rev-vdW-DF2 predicts that the surface reaction MoBr₄* + SiH₃* → MoBr₃* + SiH₃Br* on the Si-terminated (101̄1) surface of hexagonal MoSi₂ (remark: this method puts whole depositions too far uphill; the surface itself rearranges) has a reaction energy relative to isolated adsorbed species, without coadsorbate interactions of 0.57 eV.

optB88-vdW//rev-vdW-DF2 predicts that the reaction cyclo[CH(O)CHCHCHCH]* → (Cp)* + O* on Rh(111) precovered with 9.9 O per nm² (1.01 nm² cell) (remark: not checked against measurements; the layer rearranges into a higher form than its reference, and a lower one may exist; the search may have missed a lower arrangement of the layer) has a reaction energy relative to isolated adsorbed species, without coadsorbate interactions of -0.36 eV.

r2SCAN+rVV10//rev-vdW-DF2 predicts that the dissociation of Mo(NH₃)(CO)₅* into Mo(CO)₅* and NH₃* on Mo/N-terminated β-Mo₂N(001) (remark: this method puts whole depositions too far uphill; the program warned about an electronic state) has a reaction energy relative to isolated adsorbed species, without coadsorbate interactions of -0.87 eV.

rev-vdW-DF2 gives the reaction CH3NNH* → CH3NN* + H* on Pt(111) (remark: not checked against measurements) a reaction energy relative to isolated adsorbed species, without coadsorbate interactions of -0.27 eV.